Computed values

## 2×1-reconstructed Si(100) with each dimer atom terminated by one H, reaction Si-H* + MoCl5 → Si-MoCl4* + HCl (ligand exchange on a hydrogen-ended surface), slab model with a 1.18 nm² lateral cell
HSE06-D3(BJ)//r2SCAN+rVV10 with a CCSD(T) cluster correction results
remark: not checked against measurements
adsorption energy prior to reaction, negative for binding: -0.89 eV
reaction energy ΔE, separated reactants → adsorbed products (before desorption): -0.97 eV

## α-AlF3(11-20), ligand transfer F* + Si(CH3)4 → CH3* + SiF(CH3)3, which hands CH3 to a top Al atom (originally bonded to 5 F), 1.39 nm² cell
r2SCAN+rVV10 results
remark: not checked against measurements
pre-reaction adsorption energy, negative for a bound state: -0.68 eV
reaction energy from the separated reactants to the separated products: 0.18 eV
reaction energy before product desorption, relative to the separated reactants: -0.68 eV
energy change on desorption of the gaseous product: 0.86 eV

## a-Si3N4 with 4.3 NH2/nm² and 4.3 NH/nm², etch step (*N)3Si(NH2) + H2O(g) → (*N)2Si(NH2)(OH) + *NH (H2O breaking the Si-N back bond), scission of the 1.77 Å bond at the Si with starting Si-N bonds of 1.72, 1.75, 1.77 and 1.77 Å, in-plane cell area 1.16 nm²
rev-vdW-DF2//r2SCAN+rVV10 results
remark: not checked against measurements; one patch of a glass that a learned potential made; one site of one small amorphous model; the surface is metastable, as it has a lower form
pre-reaction adsorption energy (negative = favorable): -0.66 eV
product energy relative to the separated reactants at the best site found: -0.62 eV

## clean (0001) facet of α-Al2O3, etch step CF4(g) → CF2 (on 1 O) + 2 F (each on 1 Al) (CF4 breaking its C-F bond), periodic surface cell, 1.37 nm² in area
HSE06-D3(BJ)//r2SCAN+rVV10 results
remark: not checked against measurements
pre-reaction adsorption energy, negative for a bound state: -0.34 eV
reaction energy from the separated reactants to the product: -2.23 eV